## tantalum tungsten molybdenum nitride Ta2WMoN4 (No. 10)
HSE06 results
density of states within about 0.4 eV of the Fermi level: 0.305 states/eV per atom

## Mg3CuS2Te2 (No. 5)
HSE06 results
density of states within about 0.4 eV of the Fermi level: 0.294 states/eV per atom

## PdNiGa (P4/nmm), Zn substituting for Pd, 1 in 8
PBEsol results
density of states within about 0.4 eV of the Fermi level: 0.555 states/eV per atom

## Y3Zn2Ga4 (C2/m), Cd substituting for Ga (next to 2 Ga and 1 Zn), 1 in 12
HSE06 results
density of states within about 0.4 eV of the Fermi level: 0.382 states/eV per atom

## SrLaIr (P3m1)
PBEsol results
density of states within about 0.4 eV of the Fermi level: 0.513 states/eV per atom

## intermetallic WPd2 (No. 71), neutral point defect Va_W, 27-atom supercell
HSE06 results
density of states within about 0.4 eV of the Fermi level: 0.454 states/eV per atom

## Mo2Zn9Al3 (P-3m1), neutral Mo vacancy, 42-atom cell
r²SCAN results
density of states within about 0.4 eV of the Fermi level: 0.273 states/eV per atom

## rock-salt HfN (No. 225), point defect Pd_Hf, 1 in every 16 substituted
HSE06 results
density of states within about 0.4 eV of the Fermi level: 0.235 states/eV per atom

## intermetallic Ca2Pt3Sn (No. 166), point defect Pd_Pt, 1 in every 12 substituted
OFR2 results
density of states within about 0.4 eV of the Fermi level: 0.435 states/eV per atom

## magnesium bismuth oxide Mg2BiO4 (No. 141), neutral point defect Bi_Mg, 28-atom supercell
PBEsol results
density of states within about 0.4 eV of the Fermi level: 0.215 states/eV per atom

## CoAg (P-3m1), Au substituting for Ag (site 3 of 3), 16.7% Au
TM results
density of states within about 0.4 eV of the Fermi level: 0.746 states/eV per atom
spin polarisation near the Fermi level: -60.27 %
net spin moment of the cell: 10.12 μB
largest spin moment on one atom: 1.808 μB

## intermetallic CrRh3 (No. 221), point defect Ru_Rh, 1 in every 24 substituted
r²SCAN results
remark: doubtful
density of states within about 0.4 eV of the Fermi level: 1.008 states/eV per atom
spin polarisation near the Fermi level: 23.28 %
net spin moment of the cell: 13.59 μB
largest spin moment on one atom: 2.855 μB